DFT results

We ran r2SCAN on AlLi₅MgSn (R3m) and found that its density is 2.36 g/cm³, its energy above competing phases is 44 meV/atom, its cohesive energy is 2.32 eV/atom and its states at Fermi level is 0.30 per eV per atom.